Compound; Case; Functional; Remark; Cell volume normalised by the number of cation sites [Å^3]
tetragonal (P42/nmc) Hf0.5Zr0.5O2 with Pb on 6.25% of the cation sites and compensating vacancies on 3.12% of the O sites; stress-free, one quasi-random Hf15Zr15Pb2O62 cell; r2SCAN+rVV10; the tetragonal cell is distorted, and is tetragonal only on average; 33.94